Simulation summary

When fluorine at the (101̄3)[12̄10] symmetric tilt grain boundary in hcp ruthenium (preferred interstitial site, areal solute density 1/0.67 nm⁻²) is calculated with DFT-r2SCAN (remark: this method missed its lab check), the energy of the segregated solute minus that of the solute on a substitutional site in bulk Ru is -0.28 eV.